Simulation summary

Within PBE, GeO4W [#52] (-0.5% biaxial strain in the (010) plane) (remark: doubtful) is found to have a directionally averaged hole effective mass (harmonic mean) of 2.965 m_0.
ordered PbS0.5Se0.5 [#25] was studied in LDA, where its directionally averaged hole effective mass (harmonic mean) equals 0.118 m_0.